DFT results

With PET-OMAD-S (machine-learned potential), we obtain for B2 PtAl (ε_biax = +0.75% in the (001) plane) a strain energy per atom of -0.504 meV/atom and an average in-plane stress (tensile positive) of -0.986 GPa.
With DFT-r2SCAN, we obtain for orthorhombic TaIrO4 in Cmmm a density of states N(E) averaged over approximately EF ± 0.2 eV of 0.153 states/eV per atom, a modulus of rigidity (Hill average) of 59.61 GPa, a Young's modulus (Voigt–Reuss–Hill average) of 166.7 GPa, a polycrystalline Poisson's ratio ν (Hill average) of 0.398, an isotropic aggregate VP of 5.731 km s⁻¹ and a shear sound speed (polycrystalline) of 2.358 km s⁻¹.
Calculations on Mg7V in I4/mmm (-2.4% biaxial strain in the (110) plane) with DFT (LDA) yield a calculated VBM–CBM gap of 0.00 eV.
With MACE-MPA-0 (machine-learned potential), we obtain for orthorhombic CoPt2Fe in Pmmm a volume of 13.8 Å³ per atom.
With PET-OMat-S (machine-learned potential), we obtain for trigonal ordered Mg0.5Zn0.5O in P3m1 (ε_biax = +1% in the (0001) plane) (remark: without LO-TO splitting) an ω_max(Γ) of 506 cm⁻¹.
Calculations on cubic Cu2CoGa in Fm-3m with DFT-PBEsol (remark: doubtful) yield a density of states N(E) averaged over approximately EF ± 0.2 eV of 0.749 states/eV per atom, an average electron speed at the Fermi level of 3.871 10⁵ m/s and a spin polarization ratio near the Fermi energy of -34.78 %.
With DFT-PBEsol, we obtain for hexagonal ScInO3 in P6_3/mmc (ε_biax = -3% in the (10-10) plane) a calculated minimum vertical band gap of 2.396 eV.
Calculations on tetragonal Na2MnCoAs2 in P-4m2 (ε_biax = -0.8% in the (110) plane) with MACE-MPA-0 (machine-learned potential) yield a strain energy per atom of 0.519 meV/atom and an average in-plane stress (tensile positive) of -0.584 GPa.